DFT results

| formula | symmetry | system | theory | result |
|---|---|---|---|---|
| TaNb7 | I4/mmm | - | HSE06 | calculated band gap 0.00 eV |
| Ta2Nb3VC3 | P3m1 | Ti incorporated on the vanadium sublattice (Ti_{V}), 1/4 substitution | GAM | density of states within about 0.4 eV of the Fermi level 0.458 states/eV per atom |